Calculated properties

Within GGA-PBEsol, RaSrO2 in R-3m is found to have a static k value of 39.4.
Within r²SCAN, γ-H₂CdO₂ is found to have a static k value of 7.5.
Within GGA-PBEsol, Na₂BaSrBi₂ in P4̄m2, No. 115 (remark: doubtful) is found to have a static k value of 11.5.
Experimentally, Nb2O5 (amorphous) has a static permittivity of 41.4 (ac value). Within r²SCAN, R-Nb2O5 in C2/m is found to have a static k value of 21.6.
Cd₅MgS₄TeSe in Pm, No. 6 was studied in r²SCAN (remark: doubtful), where its static k value equals 9.1.
Within r²SCAN, ScAlPAs in R3m, No. 160 (+0.5% equibiaxial strain in (112̄0)) is found to have a static k value of 11.4.
CaAgPO₄ in I4̄, No. 82 was studied in r²SCAN+D3(BJ), where its static k value equals 6.7.
Experimentally, BaO (Fm-3m) has a static permittivity of 34 (at 248 and 333 K, 600 MHz). BaO in P63mc was studied in r²SCAN, where its static k value equals 17.3.
Within GAM, LiSrAs in P4/nmm, No. 129 (remark: doubtful) is found to have a static k value of 22.7.
CsRbPdH₄ in Pmmm, No. 47 was studied in N12, where its static k value equals 7.6.
Within GGA-PBEsol, BaSrMgP₂ in Cmc2₁, No. 36 (remark: doubtful) is found to have a static k value of 16.5.
Ba4SrAu2O8 in I4/mmm was studied in r²SCAN, where its static k value equals 22.2.
Within r²SCAN, Fr₂RbH₃ in I4/mmm, No. 139 (-1% equibiaxial strain in (100)) is found to have a static k value of 10.0.
NaK2Cl3 in I4/mmm was studied in GGA-PBEsol, where its static k value equals 11.7.
Within GGA-PBEsol, Ba2BiTaO6 in R-3 (+1% biaxial strain in the (10-10) plane) is found to have a static k value of 85.6.
Within r²SCAN, HgGaAlS₃Se in P1, No. 1 (-2% equibiaxial strain in (010)) is found to have a static k value of 10.9.